crystal  system  theory  remark  log10 of the net rate per site in s⁻¹ at 150 °C, ignoring competing reactions  log10 of the net rate per site in s⁻¹ at 250 °C, ignoring competing reactions  log10 of the net rate per site in s⁻¹ at 350 °C, ignoring competing reactions  log10 of the net rate per site in s⁻¹ at 450 °C, ignoring competing reactions
amorphous SiO2 with 4.1 OH per nm²  reaction O-H* + B2H6 → O-BH2* + BH3* + H2 (with further changes of bonds), 1.45 nm² cell, gas at 10 Pa  transition-state theory on rev-vdW-DF2//r2SCAN+rVV10  this method missed its lab check on sticking probabilities; one patch of a glass that a learned potential made; other bonds change too; the slab has a lower form  -6.2  -4.8  -3.9  -3.2